Compound & Symmetry & System & Functional & Result \\
\hline
trigonal ordered Ge$_{0.25}$Si$_{0.75}$C & P3m1 & - & SevenNet-0 (machine-learned potential) & formation energy 0.11 eV per atom \\
rhombohedral Cs$_{4}$PBr & R-3m & (11-20) slab, 6.2 Å thick film & DFT (PBE) & electron affinity 1.64 eV \\